[rSCAN] SrAl2C2 [P-3m1], +1.6% biaxial strain in the (0001) plane: energy relative to the unstrained cell = 6.447 meV/atom, mean in-plane stress, positive in tension = 4.521 GPa
[MS-B86bl] Fr2AgAsCl6 [Fm-3m], -2.4% biaxial strain in the (001) plane: energy relative to the unstrained cell = 1.623 meV/atom, mean in-plane stress, positive in tension = -0.480 GPa
[PBEsol] CsRb5Au2Br4 [C2/m], -1.5% biaxial strain in the (001) plane: energy relative to the unstrained cell = 0.879 meV/atom, mean in-plane stress, positive in tension = -0.230 GPa
[PBEsol] CdBe7S5Se3 [P3m1], +1.5% biaxial strain in the (0001) plane, other dimensions held: energy relative to the unstrained cell = 4.403 meV/atom, mean in-plane stress, positive in tension = 2.791 GPa